Within DFT (r2SCAN), Ti2Ba2Te5 (space group P-1, triclinic) is found to have a theoretical density of 5.51 g/cm3, an energy relative to the most stable decomposition products of 123 meV per atom and an atomization energy per atom of 4.05 eV per atom.
Within DFT (r2SCAN), TaCuO3 (space group R-3c, rhombohedral) is found to have a theoretical density of 8.83 g/cm3, an energy relative to the most stable decomposition products of 80 meV per atom and an atomization energy per atom of 6.28 eV per atom.